When the first saddle point on the pathway for aqueous-phase Si–N cleavage by H$_3$PO$_4$ in a Si(NHSiH$_3$)(NH$_2$)$_2$–NH$_2$ cluster representing silicon nitride (3 further explicit waters, etchant at 1 mol/L, associative path; at this point: Si-O forms) is calculated with ωB97M-V/SMD//B3LYP-D4, the Si-N Wiberg bond order (bond to the leaving group) is 0.52, the intrinsic atomic orbital charge on the central Si is 1.75 e, the intrinsic atomic orbital charge on the leaving N is -0.78 e and the Si-O Wiberg bond order (forming bond) is 0.17.
We ran ωB97M-V/SMD//B3LYP-D4 on the fourth transition state in the aqueous cleavage of the Si-N bond of Si(OH)3-NHSiH3 (a cluster model of silicon nitride) by NH3 (3 further explicit waters, etchant at 1 mol/L, associative path; at this point: Si-N breaks) and found that its Si-N Wiberg bond order (bond to the leaving group) is 0.17, its intrinsic atomic orbital charge on the central Si is 1.82 e and its intrinsic atomic orbital charge on the leaving N is -0.98 e.
We ran ωB97M-V/SMD//B3LYP-D4 on the third intermediate in the aqueous cleavage of the Si-N bond of Si(NHSiH3)2F-NHSiH3 (a cluster model of silicon nitride) by HF with H3O⁺ (3 further explicit waters, etchant at 1 mol/L, its parts already together, associative path; at this point: adduct) and found that its Si-N Wiberg bond order (bond to the leaving group) is 0.84, its intrinsic atomic orbital charge on the central Si is 1.87 e and its intrinsic atomic orbital charge on the leaving N is -1.17 e.
When the third transition state in the aqueous cleavage of the Si-N bond of Si(NH2)(OH)2-NH2 (a cluster model of silicon nitride) by water (3 further explicit waters, in pure water, associative path; at this point: 2 H transfers) is calculated with ωB97M-V/SMD//B3LYP-D4, the Si-N Wiberg bond order (bond to the leaving group) is 0.43, the intrinsic atomic orbital charge on the central Si is 1.81 e and the intrinsic atomic orbital charge on the leaving N is -0.76 e.